Computed values

r2SCAN meta-GGA run on rhombohedral W₆BaBr₃Cl₁₁ (R3), temperature: 900, phases: crystal finished: volume of the crystal at 900 K from ab initio molecular dynamics = 33.94 A^3/atom
r2SCAN+rVV10 run on monoclinic AlCuGeSiN₄ (Pc) finished: ΔHf = -0.82 eV atom⁻¹